the (100) Hf₂PdSi₂ surface (Immm, #71) (7.6 Å film) was studied in DFT (r2SCAN), where its work function equals 4.0 eV.